Calculated properties

## monoclinic hafnium(IV) oxide (space group P21/c), (La_Hf–Nb_Hf) defect complex, charge +1, spin 1/2, about C1 symmetry, nucleus: La with 7 O at 2.30 to 2.42 Å, part of the defect, 4.38 Å from the atom with the most spin
DD-PBE0 on HSE06 geometries results
remark: the isotropic part lacks core polarization
isotropic hyperfine constant a_iso of ¹³⁹La: 119 MHz
lanthanum-139 axial hyperfine parameter b (with A∥ = a + 2b): 39.0 MHz

## α-Al2O3 (space group R-3c), La on Al's site next to La on Al's site, charge -1, spin 1/2, about C1 symmetry, nucleus: La with 10 O at 2.18 to 3.04 Å, part of the defect and with the most spin
PBEsol on HSE06 geometries results
remark: hardly checked against measurements for such a metal; the orbital term is left out, and may be large; the isotropic part lacks core polarization
isotropic hyperfine constant a_iso of ¹³⁹La: 292 MHz
lanthanum-139 axial hyperfine parameter b (with A∥ = a + 2b): 8.02 MHz